Calculated properties

According to DFT-LDA, InAlNSb (space group R3m) (-2% equibiaxial strain in (0001)) has a mean density of states in a window of roughly ±0.2 eV centred on E_F of 0.295 states/eV per atom and a mean biaxial stress (tension positive) of -2.308 GPa.
According to r²SCAN, Hf2SSe3 (space group P-3m1) (P-3m1 order with 25% unlike pairs) has a directionally averaged hole effective mass (harmonic mean) of 0.292 mₑ.
According to PBE+U, CuAlW2O8 (space group P2) (remark: doubtful) has a directionally averaged hole effective mass (harmonic mean) of 2.412 mₑ.
At the DFT-LDA level, TaMoN2 (space group P63/mmc) shows a mean density of states in a window of roughly ±0.2 eV centred on E_F of 0.333 states/eV per atom.